Computed values

1. Ba2Cu3O4Cl2 [No. 139]: SevenNet-0 (machine-learned potential) E_form -1.59 eV/atom
2. EuSb2S4 [No. 62]: PBE+U E_form -1.05 eV/atom
3. Ba2TiSnO6 [P4/mmm]: GGA-PBEsol E_form -2.73 eV/atom
4. Y2Ni2In [P4/mbm]: GGA-PBE E_form -0.51 eV/atom
5. tetragonal WO3 [No. 130]: GGA-PBEsol (remark: doubtful: it includes the strain energy of another functional's geometry) E_form -2.19 eV/atom; vs experimental value: WO3 (P21/c): formation enthalpy = -201.45 kcal/mol (298 K, yellow form)
6. ordered Ga0.5Al0.5P0.5Sb0.5 [No. 25]: GGA-PBEsol E_form -0.23 eV/atom
7. CoNiSi2 [No. 123]: PET-OMat-S (machine-learned potential) E_form -0.35 eV/atom
8. ordered W0.75Mo0.25O3 [No. 38]: GGA-PBE (remark: doubtful: it includes the strain energy of another functional's geometry) E_form -2.09 eV/atom